FeAgAl2 (space group Pmmn) by r2SCAN meta-GGA => density 6.46 g/cm^3, formation energy ΔE_cp relative to the most competing phases 96 meV/atom, cohesive energy (E_coh) 3.78 eV atom⁻¹, density of states at the Fermi level 0.18 per eV per atom
WFe3Co8Ga4 (space group #123) by r2SCAN meta-GGA => density 9.63 g/cm^3, formation energy ΔE_cp relative to the most competing phases 66 meV/atom, cohesive energy (E_coh) 4.59 eV atom⁻¹, density of states at the Fermi level 0.35 per eV per atom
K2AuBi (space group #63) by r2SCAN+rVV10 => density 5.87 g/cm^3, formation energy ΔE_cp relative to the most competing phases -23 meV/atom, cohesive energy (E_coh) 2.54 eV atom⁻¹
NaCrF6 (space group #148) by r2SCAN+U => density 2.88 g/cm^3, formation energy ΔE_cp relative to the most competing phases -30 meV/atom
RbFeRh2O6 (space group #148) by r2SCAN+U => density 4.58 g/cm^3, formation energy ΔE_cp relative to the most competing phases 80 meV/atom, density of states at the Fermi level 0.47 per eV per atom
Fe2O3 (space group #163) by r2SCAN+U => density 4.96 g/cm^3, formation energy ΔE_cp relative to the most competing phases 94 meV/atom [observed: Fe2O3 (hexagonal, R-3c): density 5.25 g/cm³ (298 K)]
Na2MgMoO4 (space group Pmn21) by r2SCAN meta-GGA => density 3.75 g/cm^3, formation energy ΔE_cp relative to the most competing phases 150 meV/atom, cohesive energy (E_coh) 4.71 eV atom⁻¹
Ag2BiIO6 (space group #2) by r2SCAN+rVV10 => density 7.78 g/cm^3, formation energy ΔE_cp relative to the most competing phases 11 meV/atom, cohesive energy (E_coh) 3.33 eV atom⁻¹